First-principles data

Formula & Case & Functional & Remark & Result \\
\hline
pre-reactive complex for the protonolysis reaction Ti(OH)$_2$Br$_2$ + H$_2$O → Ti(OH)$_3$Br + HBr in the gas phase & singlet & PW6B95-D3(BJ)//ωB97X-D3(BJ) & not checked against measurements & ΔH(298 K) relative to separated reactants -38.4 kJ/mol \\
wurtzite GaN & W$_{Ga}$ center, charge +1, 2 unpaired electrons, no free-carrier scattering, 1e20 defects/cm³ & PBEsol (partly with r²SCAN force constants) + T-matrix and Boltzmann transport & the same calculation in r2SCAN missed its lab check on dopants that give free carriers; the defect's scattering is probably a little low; leaves out scattering by the defect's spin or reorientation; from a small supercell, whose images affect the defect strongly & average inverse relaxation time for phonon-defect scattering at 1 THz 0.32 ns⁻¹; average inverse relaxation time for phonon-defect scattering at 1.5 THz 2.8 ns⁻¹; average inverse relaxation time for phonon-defect scattering at 2 THz 45 ns⁻¹; average inverse relaxation time for phonon-defect scattering at 3 THz 160 ns⁻¹; average inverse relaxation time for phonon-defect scattering at 4 THz 51 ns⁻¹; average inverse relaxation time for phonon-defect scattering at 6 THz 44 ns⁻¹ \\